Computed values

Calculations on a (110) film of Yb2Si2O7 (about 11 Å thick, with S for the outermost O) with DFT (PBEsol) yield an electron work function of 6.4 eV. With hybrid DFT (HSE06), we obtain for a BPd6Y2(0001) slab [R-3m, rhombohedral] (4.6 Å film) a density of electronic states g(E) within roughly 0.2 eV on either side of the Fermi level of 0.264 states/eV per atom. Calculations on the (100) surface of YPt2GaSi [P4/nmm] (4.1 Å film) with BEEF-vdW yield a density of electronic states g(E) within roughly 0.2 eV on either side of the Fermi level of 0.570 states/eV per atom. Calculations on a 2D sheet of At3La [Cmcm, orthorhombic] (2 layers) with PET-MAD-S 1.6+D3(BJ) (machine-learned potential) yield a cleavage energy Ecl of 0.3 J/m^2. With hybrid DFT (HSE06), we obtain for an Au4RhSc5(110) slab [P4/mmm, tetragonal] (4.7 Å film) a density of electronic states g(E) within roughly 0.2 eV on either side of the Fermi level of 0.605 states/eV per atom. Calculations on a CrNi5(110) slab [P4/mmm, tetragonal] (3.5 Å film) with DFT (PBEsol) yield a surface energy σ of 2.7 J/m^2. With hybrid DFT (HSE06), we obtain for the (101) surface of Hg2SiTe4 [I-42m] (5.6 Å film) a surface energy σ of 0.1 J/m^2. With DFT (LDA), we obtain for PtS6Zr2 [C2/m, monoclinic] an average electron effective mass of 0.96 m₀. Calculations on a Sb-for-Al substitution (Sb_{Al}) in AlCoMn2 [F-43m, cubic] (1 in 8) with DFT (PBEsol) (remark: doubtful) yield a theoretical energy gap between occupied and unoccupied states of 0.000 eV. With DFT (PBEsol), we obtain for K2N2F [C2/m] an average volume per atom of 18 Å³/atom. Calculations on a neutral K interstitial in RbKZnGe [Amm2] (32-atom cell) with hybrid DFT (HSE06) yield a theoretical widest DOS gap near the Fermi level EF of 0.546 eV and a maximum site-projected spin moment of 0.026 μ_B. Calculations on Ta substituting for Hf in Ba3Hf2ZrO9 [P-3m1] (1 in 6) with hybrid DFT (HSE06) yield a theoretical widest DOS gap near the Fermi level EF of 4.679 eV and a theoretical energy gap between occupied and unoccupied states of 0.000 eV. Calculations on InAlGaP2As [C2] with SOGGA yield a harmonic mean of the directional hole effective masses of 0.204 m₀, an ω_max(Γ) of the simulation cell of 407.9 1/cm and a ΔE_mix vs. Imm2 InAl2P2As and Imm2 InGa2P2As of 2.072 meV atom⁻¹. With hybrid DFT (HSE06), we obtain for a CdCl6InTi(11-20) slab [P312, trigonal] (13.2 Å film) a theoretical band-gap energy of 2.7 eV. With DFT (r2SCAN), we obtain for neutral antisite Te on the Cu sublattice (Te_{Cu}) in CaCuS2ScTe [Cmcm, orthorhombic] (36-atom cell) (remark: doubtful: the cell, or its vacuum, may be too small for this result) an average nearest-neighbor outward relaxation at the defect site of 0.534 Å and a largest atomic shift in the host crystal of 0.796 Å. With DFT (r2SCAN), we obtain for a Cu-for-Mn substitution (Cu_{Mn}) in theta-manganese mononitride [I4/mmm, tetragonal] (1 in 16) a unit-cell parameter a of 2.973 Å, a lattice constant c of 4.145 Å, a ⟨dNN⟩ (dopant site, 6-fold coordination) of 2.172 Å and a relative change in mean atomic volume of -0.485 %. Calculations on an Ag-for-Ru substitution (Ag_{Ru}) (14-fold site) in Al2NbRhRu2 [P4mm, tetragonal] (1 in 8) with DFT (r2SCAN) yield a density of electronic states g(E) within roughly 0.4 eV on either side of the Fermi level of 0.526 states/eV per atom. Calculations on an AsCdInS(11-20) slab [R3m, rhombohedral] (10.6 Å film) with EV93 yield a theoretical minimum vertical band gap of 1.409 eV. Calculations on an AsCaCu(11-20) slab [P-6m2, hexagonal] (8.1 Å film) with SevenNet-0 (machine-learned potential) yield a surface energy σ of 0.8 J/m^2. Calculations on a FeMn2V3(101) slab [P4/mmm, tetragonal] (10.8 Å film) with DFT (PBEsol) yield an electron work function of 3.9 eV. With DFT (LDA), we obtain for a (100) surface slab of Ir3Mg2Zn6 (about 9 Å thick (on the ordered crystal's own axes), with In for the outermost Mg) a density of electronic states g(E) within roughly 0.2 eV on either side of the Fermi level of 0.477 states/eV per atom. With DFT (PBEsol), we obtain for Ag2RaSe4Si [I222, orthorhombic] an average electron effective mass of 0.20 m₀. With DFT (PBEsol), we obtain for Br6CaKNaSr [R3, rhombohedral] an average electron effective mass of 0.35 m₀. Calculations on a (110) surface slab of Pd2SnY (about 7 Å thick, with Ni for the outermost Pd) with TASK yield a density of electronic states g(E) within roughly 0.2 eV on either side of the Fermi level of 0.459 states/eV per atom.